4H-carborundum, defect pair of a Ti dopant on a Si site and a Si vacancy, on the hexagonal site of Si and the quasi-cubic site of Si, net spin 2 μB at charge -2 and 1 μB at charge -3 by HISS (remark: such values missed their lab check) → relaxation energy (charge -2, from the geometry of charge -3) 0.47 eV, Huang Rhys factor (charge -2, from the geometry of charge -3) 7.2, effective phonon energy (charge -2, along the -2/-3 configuration coordinate) 59 meV, relaxation energy (charge -3, from the geometry of charge -2) 0.47 eV, Huang Rhys factor (charge -3, from the geometry of charge -2) 7.1, effective phonon energy (charge -3, along the -2/-3 configuration coordinate) 60 meV